Simulation summary

Crystal; Case; Functional; Remark; Result
perovskite SrTiO3 with 1 La for Sr and 1 Al for Ti in 4 formula units; lowest arrangement found, (001) film at -1% biaxial strain, space group P2, pseudocubic axes a ≤ b; GGA-PBEsol; "the same calculation in PBEsol on the r2SCAN+rVV10 structure missed its lab check; for one orientation of the dopants"; "ε_∞ along a 5.64; ε^∞_bb 5.78; high-frequency dielectric constant along c 5.70"
H₂F₃⁻-induced splitting of Si(OSiH₃)F₂-OSiH₃ (SiO₂ model cluster) at its Si–O bond under aqueous conditions; associative pathway, 3 additional explicit waters, etchant concentration 1 mol/L; PBE0-D3(BJ)/SMD//B3LYP-D4; this method missed its lab check; "G(reactant complex) − G(separated reactants) at 25 °C 28.5 kJ mol⁻¹; G(TS1) − G(separated reactants) for Si–F bond formation with H transfer at 25 °C 39.5 kJ mol⁻¹; ΔG of the first intermediate (adduct) vs. separated reactants at 25 °C 11.9 kJ mol⁻¹; Gibbs free energy of TS2 (Si–F bond formation and 2 H transfers) relative to the separated reactants at 25 °C 40.0 kJ mol⁻¹; G(INT2, adduct) − G(separated reactants) at 25 °C 14.1 kJ mol⁻¹; Int3 adduct free energy vs. free reactants (25 °C) 14.5 kJ mol⁻¹"